Task: estimate the r²SCAN result for LiAgN2O6 (space group C2/c).
Answer: electron density of states mass 2.4 m_e, effective density of conduction states at 300 K 9.3e+19 per cm³, distance to the next conduction band 0.70 eV, hole mass 8.2 m_e, hole density of states mass 9.2 m_e and effective density of valence states at 300 K 7e+20 per cm³